First-principles data

formula; space group; case; theory; remark; magnetization M [μB per atom]
MnGaSi (101) surface; I4/mmm, No. 139; thickness t = 8.7 Å; r2SCAN; doubtful; 0.35